DFT results

r2SCAN+rVV10 gives a free-standing (011) film of 8 cation layers cut from polar orthorhombic (Pca21) Hf0.5Zr0.5O2 (polar axis c, Hf and Zr in alternate planes, with 3 H2O taken up on each face and 1 × (H⁺ taken off on the positive face and H⁺ added on the negative face) per 37 Å² cell) (remark: not checked against measurements) a relative polar displacement (film center/bulk, along P_bulk) of 106 %, an absolute in-plane polar displacement of the cations with respect to the anions at mid-film of 0.210 Å and a cation off-centering with respect to the anion sublattice in the middle of the film, toward the positive face of 0.223 Å.
r2SCAN+rVV10 predicts that a substrate-free ZrO2 film with a thickness of 8 cation layers, cut parallel to the (101) plane of the polar Pca21 crystal (c-axis polarization, per 37 Å² cell: 1 extra Cl⁻ on the positive side, 1 extra H⁺ on the negative side) (remark: not checked against measurements) has a relative polar displacement (film center/bulk, along P_bulk) of 109 %, an absolute in-plane polar displacement of the cations with respect to the anions at mid-film of 0.218 Å and a cation off-centering with respect to the anion sublattice in the middle of the film, toward the positive face of 0.229 Å.
r2SCAN+rVV10 predicts that a substrate-free HfO2 film with a thickness of 6 cation layers, cut parallel to the (001) plane of the polar Pca21 crystal (c-axis polarization, per 26 Å² cell: 1 extra Cl⁻ on the positive side, 1 extra H⁺ on the negative side) (remark: not checked against measurements) has a relative polar displacement (film center/bulk, along P_bulk) of 110 %, an absolute in-plane polar displacement of the cations with respect to the anions at mid-film of 0.016 Å and a cation off-centering with respect to the anion sublattice in the middle of the film, toward the positive face of 0.317 Å.